Computed values

vdW-DF-C09 gives the point defect Ge_Ta in monoclinic Ba2BiTaO6 (on 1 of 4 sublattice sites) (remark: doubtful: the moment doesn't fit the electron count, so bands are partly filled on this k-mesh) a total magnetic moment per cell of 0.659 μ_B and a largest local magnetic moment (spin contribution) of 0.034 μ_B.